First-principles data

MoPt12 (Im-3, no. 204) was studied in LDA (VWN), where its density of electronic states g(E) within roughly 0.4 eV on either side of the Fermi level equals 1.130 states/eV per atom.
C6H8As8S8 (C2/m) (at 3 GPa) was studied in r²SCAN+D3(BJ) (remark: doubtful: the cells may differ in a second way, such as a distortion that only some of them made, so their differences needn't come from the stated change), where its density of electronic states g(E) within roughly 0.4 eV on either side of the Fermi level equals 0.268 states/eV per atom.
TiCrIrZn (F-43m) (spins tetrahedral) was studied in DFT-PBEsol, where its density of electronic states g(E) within roughly 0.4 eV on either side of the Fermi level equals 0.612 states/eV per atom, its maximum atom-resolved spin moment equals 2.525 Bohr magnetons and its energy relative to the ferromagnetically initialized state equals 195.1 meV per Cr atom.
Within BEEF-vdW, MnRh2Ge4 (P4/mmm, no. 123) is found to have a density of electronic states g(E) within roughly 0.4 eV on either side of the Fermi level of 0.637 states/eV per atom.
Sn3S2Se2Te2 (P-3m1) (P3m1 order with 17% unlike pairs) was studied in r²SCAN-L, where its density of electronic states g(E) within roughly 0.4 eV on either side of the Fermi level equals 0.246 states/eV per atom.
Sr3In2O5Te (P4/mmm) was studied in DFT (LDA), where its density of electronic states g(E) within roughly 0.4 eV on either side of the Fermi level equals 0.079 states/eV per atom.
HfTiTa2Se2Te6 (P1, no. 1) was studied in rVV10, where its density of electronic states g(E) within roughly 0.4 eV on either side of the Fermi level equals 0.583 states/eV per atom.
Within DFT-PBEsol, Fe4CoNi15 (P4/mmm, no. 123) (-1% strain applied along the [110] axis) is found to have a density of electronic states g(E) within roughly 0.4 eV on either side of the Fermi level of 0.990 states/eV per atom, a spin polarization near the Fermi level of -63.85 %, a maximum atom-resolved spin moment of 2.862 Bohr magnetons, a total energy per atom referenced to zero strain of 0.920 meV atom⁻¹ and a uniaxial stress (tension positive) of -3.118 GPa.
MgYPd4SnPb (C2/m, no. 12) was studied in mBEEF, where its density of electronic states g(E) within roughly 0.4 eV on either side of the Fermi level equals 0.401 states/eV per atom.
Within DFT-HSE06, Mg2Si (Pnma, no. 62) (at 12 GPa) is found to have a density of electronic states g(E) within roughly 0.4 eV on either side of the Fermi level of 0.112 states/eV per atom.
NbMo2CrN4 (P3m1, no. 156) (P3m1 site ordering, fraction of unlike pairs = 4%) was studied in DFT-r2SCAN, where its density of electronic states g(E) within roughly 0.4 eV on either side of the Fermi level equals 0.539 states/eV per atom and its relative energy vs. the P3m1 ordering with 9% heteroatomic pairs equals -2.401 meV atom⁻¹.
W2MoReSe8 (Imm2, no. 44) (+2% equibiaxial strain in (010)) was studied in r²SCAN+D3(BJ), where its density of electronic states g(E) within roughly 0.4 eV on either side of the Fermi level equals 0.248 states/eV per atom, its total energy per atom referenced to zero strain equals 8.537 meV atom⁻¹ and its mean in-plane normal stress in the tension-positive convention equals 3.206 GPa.
Al5Ag (Pmma, no. 51) was studied in WC, where its density of electronic states g(E) within roughly 0.4 eV on either side of the Fermi level equals 0.358 states/eV per atom.
VMo2NbSe8 (P2/m, no. 10) was studied in LDA+U, where its density of electronic states g(E) within roughly 0.4 eV on either side of the Fermi level equals 0.735 states/eV per atom.
Within DFT-PBEsol, TaNb3As4Se4 (C2) (at 10 GPa) is found to have a density of electronic states g(E) within roughly 0.4 eV on either side of the Fermi level of 0.614 states/eV per atom.
HfZr2Pt4Ge4 (Immm, no. 71) (at 8 GPa) was studied in rev-vdW-DF2 (remark: doubtful: the average over energy may be far from the value at the Fermi level itself, and can even change the other way), where its density of electronic states g(E) within roughly 0.4 eV on either side of the Fermi level equals 0.342 states/eV per atom.
MoMn3Pd12 (P4/mmm, no. 123) (at 3 GPa) was studied in DFT-r2SCAN, where its density of electronic states g(E) within roughly 0.4 eV on either side of the Fermi level equals 0.681 states/eV per atom, its spin polarization near the Fermi level equals 0.68 % and its maximum atom-resolved spin moment equals 4.126 Bohr magnetons.
Within DFT-PBEsol, Ag2AlO4 (I41/a, no. 88) (remark: doubtful: the average over energy may be far from the value at the Fermi level itself, and can even change the other way) is found to have a density of electronic states g(E) within roughly 0.4 eV on either side of the Fermi level of 0.492 states/eV per atom.
Within DFT-r2SCAN, MoRu4Al3 (Cmmm) (Cmmm order with 33% unlike pairs) is found to have a density of electronic states g(E) within roughly 0.4 eV on either side of the Fermi level of 0.379 states/eV per atom and a total-energy difference E − E(ordered I4/mmm) of 14.76 meV atom⁻¹.
As4Al2NSb5 (Pm) (on the lattice of In4Al2NSb5) was studied in v2-sregTM, where its density of electronic states g(E) within roughly 0.4 eV on either side of the Fermi level equals 0.367 states/eV per atom.
Mg4BC (P3m1, no. 156) was studied in TM, where its density of electronic states g(E) within roughly 0.4 eV on either side of the Fermi level equals 0.287 states/eV per atom.
Ti6RhCu (Cmmm, no. 65) was studied in DFT-r2SCAN, where its density of electronic states g(E) within roughly 0.4 eV on either side of the Fermi level equals 1.052 states/eV per atom and its total-energy difference E − E(ordered I4/mmm) equals 8.607 meV atom⁻¹.
NbMo3Se6Te2 (P3m1, no. 156) (at 2 GPa) was studied in vdW-DF-cx, where its density of electronic states g(E) within roughly 0.4 eV on either side of the Fermi level equals 0.284 states/eV per atom.
Within WC, TiNb2WCo2 (I4mm, no. 107) (+3% equibiaxial strain in (001)) is found to have a density of electronic states g(E) within roughly 0.4 eV on either side of the Fermi level of 1.171 states/eV per atom.
Hf3ZrSb2As2 (P-3m1, no. 164) (P-3m1 site ordering, fraction of unlike pairs = 5%) was studied in DFT-r2SCAN, where its density of electronic states g(E) within roughly 0.4 eV on either side of the Fermi level equals 0.272 states/eV per atom and its total-energy difference E − E(ordered P3m1) equals 1.488 meV atom⁻¹.
Within DFT-PBEsol, Au8In2SnPbSb4 (Cmmm) (+3% shear strain between [100] and [010]) is found to have a density of electronic states g(E) within roughly 0.4 eV on either side of the Fermi level of 0.431 states/eV per atom, a total energy per atom referenced to zero strain of -0.077 meV atom⁻¹ and a tangential stress of -0.030 GPa.
MnRuSi (Cm, no. 8) was studied in DFT-PBEsol, where its density of electronic states g(E) within roughly 0.4 eV on either side of the Fermi level equals 0.429 states/eV per atom and its maximum atom-resolved spin moment equals 2.351 Bohr magnetons.
Within DFT (LDA), Ti4ZrTe10 (P-3m1, no. 164) is found to have a density of electronic states g(E) within roughly 0.4 eV on either side of the Fermi level of 0.536 states/eV per atom.
C10H6As4O4 (Fmmm) (+2.4% biaxial strain in the (001) plane, other dimensions held) was studied in HSE06+D3(BJ), where its density of electronic states g(E) within roughly 0.4 eV on either side of the Fermi level equals 0.032 states/eV per atom.
Pb8Te3SeH8 (C2/m, no. 12) was studied in N12, where its density of electronic states g(E) within roughly 0.4 eV on either side of the Fermi level equals 0.169 states/eV per atom.
Within DFT-PBEsol, Zr3TiCo4Ge4 (Pm) is found to have a density of electronic states g(E) within roughly 0.4 eV on either side of the Fermi level of 0.744 states/eV per atom.
Within DFT-PBEsol, Ba2Os2O7 (Fd-3m, no. 227) is found to have a density of electronic states g(E) within roughly 0.4 eV on either side of the Fermi level of 0.706 states/eV per atom.